Compound	System	Method	Remark	ΔE_ads (negative means binding) [eV]
AlEt3 adsorbed on bare AlN(10-10)	coverage 1.08 per nm², intact	HSE06-D3//r²SCAN+rVV10	not checked against measurements; partly dissociated, with a bond stretched by over 18%; counts from the monomer, though the vapour can be largely dimers; at best metastable, as a reacted form is lower in r2SCAN+rVV10	-3.88